First-principles data

Calculations on tantalum dinitride (TaN<sub>2</sub>) in Pcca with r²SCAN yield a net magnetic moment of 0.0 μB/atom.
With HSE, we obtain for BaSb<sub>2</sub>B<sub>2</sub>O<sub>7</sub> in R32 a calculated least direct gap of 4.08 eV and a calculated band gap with spin-orbit coupling of 3.54 eV.